Simulation summary

* AgIr2F11 (I4/mcm, no. 140): r2SCAN ΔE to next VB (same spin) 0.00 eV
* Eu(SCN)2 (C2/c, no. 15): r2SCAN ΔE to next VB (same spin) 0.00 eV, splitting between the highest spin-up and highest spin-down valence states 2.99 eV
* CuNiP2O7 (C2, no. 5): r2SCAN+U ΔE to next VB (same spin) 0.20 eV
* Cs2TiI4 (Fmmm, no. 69): r2SCAN+U+rVV10 ΔE to next VB (same spin) 0.02 eV
* Ba3CuSb2O9 (Cmc21, no. 36): r2SCAN ΔE to next VB (same spin) 0.00 eV
* glaucochroite (CaMnSiO4): r2SCAN+U ΔE to next VB (same spin) 0.00 eV
* La2MnO2Se2 (Cmc21, no. 36): r2SCAN ΔE to next VB (same spin) 0.16 eV
* FrMnP (P4/nmm, no. 129): r2SCAN+rVV10 ΔE to next VB (same spin) 0.00 eV
* inverse spinel CuGa2O4 (P4122, no. 91): r2SCAN ΔE to next VB (same spin) 0.00 eV
* tetragonal FeS: r2SCAN+rVV10 ΔE to next VB (same spin) 0.52 eV
* RbMn3FeO8 (Cm, no. 8): r2SCAN+U ΔE to next VB (same spin) 0.17 eV
* Ba2Ir3O8 (C2/m, no. 12): r2SCAN ΔE to next VB (same spin) 0.04 eV
* Sr3LaCo4O12 (Pm, no. 6): r2SCAN+U ΔE to next VB (same spin) 0.06 eV
* Rb3Mn2SnCl9 (P-3m1): r2SCAN+U+rVV10 ΔE to next VB (same spin) 1.21 eV
* Mn(NO3)2 (Pa-3, no. 205): r2SCAN+U ΔE to next VB (same spin) 0.00 eV
* LaPuNIBr2 (C2/m, no. 12): r2SCAN+rVV10 ΔE to next VB (same spin) 0.00 eV